First-principles data

Calculations on interstitial Ir in low-density vitreous SiO₂ (charge +1, Fermi level at mid-gap, mean over cells' lowest sites) with DD-PBE0 on r2SCAN geometries (remark: not checked against measurements; the glass is a bond-switching model) yield a formation energy with μ_Ir set to the energy of an isolated Ir atom of -1.13 eV. With DFT-r2SCAN, we obtain for the Sr_Hf–Ba_Hf complex in monoclinic hafnia (P2₁/c) (in its lowest form at each charge) (remark: the pair may not be bound; its two charges lie on unlike sites or axes; not checked against measurements) a (-4/-2) defect level above the top of the valence band of 1.35 eV, a ∂(ε(-2/-4) − E_VBM)/∂P of -27 meV/GPa and a d[E_C − ε(-2/-4)]/dP of 32 meV/GPa. Calculations on the gas-phase dissociative electron attachment e⁻ + Sb(SMe)3 → Sb(SMe)2⁻ + SMe with r2SCAN-D4//ωB97X-D3(BJ) (remark: not checked against measurements) yield a thermochemical threshold at 0 K of 0.64 eV. Calculations on the reaction CH3* → CH2* + H* on Si-terminated CoSi2(111) precovered with 5.4 CH3 per nm² (1.12 nm² cell) with rev-vdW-DF2 (remark: not checked against measurements; the surface itself rearranges; the layer rearranges into a lower form than its reference) yield a ΔE_rxn (species adsorbed separately) of 0.52 eV. Calculations on the gas-phase dissociative electron attachment e⁻ + Ta(vinyl)Cl4 → TaCl4⁻ + C2H3 with CCSD(T)//ωB97X-D3(BJ) (remark: not checked against measurements; a ground state's spin is unsure) yield a thermochemical threshold at 0 K of 0.92 eV. With DFT-HSE06, we obtain for the S_C–C_Si complex in 4H-silicon carbide (4H polytype, charge +1, spin 1/2, on the hexagonal site of C and the quasi-cubic site of Si, about Cs symmetry, nucleus: Si with 4 C at 1.87 to 1.89 Å, 2.61 Å from the atom with the most spin, mean of 2 alike) an integrated spin magnetization in the atom's Voronoi volume of 0.034 electrons, a local s-channel spin population (PAW-sphere projection) of 0.006 electrons, a net p-electron spin within the atom's projector augmented-wave sphere of 0.006 electrons and a d-orbital spin population in the atom's PAW sphere of 0.007 electrons. With binary-encounter-Bethe (BEB) theory on G0W0 levels//ωB97X-D3(BJ), we obtain for gaseous GeH(OH)2 (name: hydridodihydroxogermanium) (remark: not checked against measurements) a Maxwellian EII rate coefficient at kT_e = 2 eV of 2.1e-16 m³/s, a Maxwellian EII rate coefficient at kT_e = 3 eV of 1.6e-15 m³/s, a Maxwellian EII rate coefficient at kT_e = 5 eV of 1e-14 m³/s and a Maxwellian EII rate coefficient at kT_e = 10 eV of 5.2e-14 m³/s. With DFT-r2SCAN, we obtain for interstitial Co in Aurivillius-phase SrBi2Ta2O9 (Cmc21) (remark: this charge state isn't settled) a net atomic charge of Co from Bader analysis, defect charge state +2 of 1.20 e. Calculations on the C_Ge–Bi_Ge complex in germanium-I (at the measured lattice, charge 0, spin 1/2, about C3v symmetry, nucleus: Ge with 4 Ge at 2.44 to 2.46 Å, 3.65 Å from the atom with the most spin, mean of 3 alike) with DFT-HSE06 (remark: the isotropic part lacks core polarization) yield a principal HFCC A(⁷³Ge), smallest in magnitude of -7.11 MHz, a ⁷³Ge principal hyperfine coupling constant of intermediate magnitude of -7.29 MHz and a principal component of A(⁷³Ge) with the largest absolute value of -8.70 MHz. With LAK ΔSCF on r2SCAN geometries, we obtain for an O atom (of a hydroxyl; neighbours Zn at 2.08 Å (which has 3 O), In at 2.15 Å (6 O), In at 2.43 Å (6 O); H at 0.968 Å; 0.97 Å from the defect) at interstitial H (charge -1; as a hydroxyl; nearest metals Zn at 2.5 Å, In at 2.6 Å, In at 2.7 Å, In at 2.7 Å and In at 2.7 Å) in amorphous InGaZnO4 (cooled at 3 K/ps) (remark: a learned potential made the glass; metals trap two of the electrons, and in HSE06 such forms are almost never as stable as charge +1; includes a lasting rearrangement of the glass; without the cell's charged background, about 0.2 eV higher per unit of positive charge) an oxygen 1s core-level binding energy minus its mean value in the film without defects of 1.63 eV. With DFT-HSE06, we obtain for Tc_Sn in rutile stannic oxide (in its lowest form at each charge) (remark: the supercell may bias an open shell's anisotropy; not checked against measurements) a lowest principal value of the elastic dipole tensor for q = +1, E_F = E_VBM (positive = expansive) of -9.0 eV, an intermediate principal value of the elastic dipole tensor (positive = expansive) for charge state +1, Fermi level at the VBM of -7.1 eV and a highest principal component of the elastic dipole tensor, P_max (charge state +1, Fermi level at the valence band maximum, positive for expansion of the host) of -3.4 eV. With r2SCAN with semicore states, we obtain for an O atom (bonded to 3 Ga at 1.87 to 1.91 Å) (the lower in coupling of 2 such) in a-Ga₂O₃ (defect-free, quenched sample 7) (remark: such values missed their lab check; a learned potential made the glass) an electric quadrupole coupling constant C_Q of the O-17 nucleus of 6.29 MHz. With DD-PBE0 on HSE06 geometries, we obtain for Be on C's site next to a vacancy of C in C (Fd-3m) (charge +1, spin 1/2, about Cs symmetry, nucleus: Be with 6 C at 1.95 to 2.07 Å, part of the defect, 2.03 Å from the atom with the most spin) (remark: may not be the lowest state of this charge) an isotropic part of the beryllium-9 hyperfine coupling tensor of 3.16 MHz, a ⁹Be anisotropic hyperfine parameter b (A∥ = a + 2b) of -3.05 MHz, a ⁹Be nuclear quadrupolar coupling constant C_Q of 1.15 MHz and an integrated spin magnetization in the atom's Voronoi volume of 0.129 electrons. Calculations on Br_P in zincblende boron phosphide with DD-RSH-CAM (remark: a further charge may be stable) yield a highest thermodynamically stable charge state of 2 e and a lowest thermodynamically stable charge state of 0.00 e. Calculations on the aqueous [Sc(H₃SiO₄)₂(H₂O)₄]⁺ ion (octahedral, singlet, ligand bound by 2 O, protonated at O ×6; ligand, in any protonation state: silicate) with B3LYP-D4/C-PCM with no outer waters yield a minimum Sc–O_ligand bond length of 1.967 Å, a longest Sc–O_lig bond length of 1.974 Å, a d_min(Sc–OH2) of 2.192 Å and a maximum Sc–O distance to coordinated water of 2.247 Å. With B3LYP-D4/C-PCM with no outer waters, we obtain for aqueous [Au(C2H8N2)(OH)] (linear, singlet, ligand bound by 1 amine N; ligand, in any protonation state: ethylenediamine) an oxygen–hydrogen bond length for the most positive hydrogen of 0.969 Å, a zero-point energy (ZPE) of 330.5 kJ/mol and a number of atoms directly bonded to the gold atom of 2.